{"compound": "NiWO4", "space_group": "P2/c", "system": "(001) surface, 4.9 Å film", "method": "HSEsol", "remark": "not the ground state", "ionization potential [eV]": 8.4}
{"compound": "Sn2Pt2S7Se", "space_group": "Cm", "system": "sheet, 1 layer", "method": "HSE06@PBE", "remark": "doubtful", "ionization potential [eV]": 6.9}
{"compound": "monoclinic GaAlSe3", "space_group": "Cc", "system": "(010)-oriented surface, thickness t = 6.8 Å", "method": "HSE06@PBE", "ionization potential [eV]": 6.2}
{"compound": "tetragonal ordered PbTe0.5S0.5", "space_group": "P4/mmm", "system": "(110)-oriented surface, thickness t = 6.3 Å", "method": "DFT (PBEsol)", "ionization potential [eV]": 4.4}